Ta5N6 (P63/mcm), Mo on Ta's site, the lowest of the inequivalent sites
functional: r2SCAN
q_Bader(Mo): 1.31 e
atomic magnetic moment of molybdenum: 0 Bohr magnetons
relaxation volume: 0.9 Å³
nearest Mo–N separation: 2.20 Å
nearest Mo–Ta separation: 2.75 Å

Ti3SiC2 (P63/mmc), interstitial Mo
functional: r2SCAN
q_Bader(Mo): -0.62 e
atomic magnetic moment of molybdenum: 0 Bohr magnetons
relaxation volume: 14.7 Å³
nearest Mo–Si separation: 2.36 Å
nearest Mo–Ti separation: 2.54 Å

OH-covered β-Ga2O3(010) (terminal hydroxyl density 5.8 nm⁻², bridging hydroxyl density 5.8 nm⁻²), Mo atom (bonded to 6 F, and to O of the surface) of intact adsorbed MoF6, adsorbed at a surface density of 0.73 × 10¹⁴ per cm²
functional: r2SCAN on r2SCAN+rVV10 geometries
remark: at best metastable, as a reacted form is lower; a bond of the surface opens
atoms-in-molecules (AIM) charge on Mo in the ground state: 3.08 e

clean Mo(110), surface Mo atom (bonded to 10 Mo, and to O and C of the adsorbate; level with the adsorbate-free surface's top heavy atom; one of 4 alike) beside intact adsorbed dicobalt hexacarbonyl tert-butylacetylene, adsorbed at a surface density of 0.65 × 10¹⁴ per cm²
functional: r2SCAN on r2SCAN+rVV10 geometries
remark: partly dissociated, with a bond stretched by over 18%
atoms-in-molecules (AIM) charge on Mo in the ground state: 0.32 e
Q_Bader of Mo (final state, incl. core-hole charge): -0.13 e
CLS_max − CLS_min for Mo 3d5/2 over like atoms (initial state): 0.22 eV